First-principles data

* Sb₂CO₅ (space group Imm2): r²SCAN+D3(BJ) (remark: doubtful: it includes the strain energy of another functional's geometry) formation enthalpy -1.2 eV per atom
* Ga₂SeS (space group P6₃mc): PBEsol+D3 computed lowest direct band-gap energy E_dir 1.147 eV
* Ruddlesden-Popper Sr₂ZrO₄ (space group I4/mmm), ε_[001] = -2.4%, uniaxial: PBEsol V/N 15 A^3/atom
* intermetallic MnCuZnAl (space group P4mm): r2SCAN electronic DOS in a window of about ±0.2 eV centered on the Fermi energy 0.373 states/eV per atom, average Fermi velocity 6.091 10⁵ m/s, spin polarization around the Fermi energy -4.53 %, highest spin moment of any atom 3.058 Bohr magnetons
* NbSeTe (space group P3m1): LDA electronic DOS in a window of about ±0.4 eV centered on the Fermi energy 0.753 states/eV per atom
* Ba₂ZnTeO₆ (space group Fm3̄m), ε_biax = +2% in the (001) plane: HSE06@PBE computed lowest direct band-gap energy E_dir 2.269 eV
* sodium oxide (Na₂O) (space group Pn3̄m): HSE06 computed lowest direct band-gap energy E_dir 1.775 eV
* Al₇P₃As₂Sb₂ (space group R3m), ε_biax = -4.5% in the (0001) plane: B3LYP computed lowest direct band-gap energy E_dir 1.696 eV
* lithium bismuth cobalt oxide Li₄BiCo₃O₈ (space group C2/m): PBE+U highest spin moment of any atom 2.730 Bohr magnetons
* Ge₃Si (space group P6̄m2), ε_[0001] = -1%, uniaxial: LDA (remark: without LO-TO splitting) highest optical phonon frequency at Γ 472 cm-1
* Zn₇S₄Se₃ (space group R3m): PBEsol lattice parameter along the a axis 3.873 angstrom, cell length c 66.46 angstrom, theoretical density 4.748 g/cm3, ⟨d_NN⟩ 2.354 angstrom, min. Se–1NN distance 2.405 angstrom, longest Se–X distance (X = first-shell neighbor) 2.441 angstrom
* intermetallic LaSc (space group P4/mmm), ε_biax = -1% in the (001) plane: PBEsol V/N 28 A^3/atom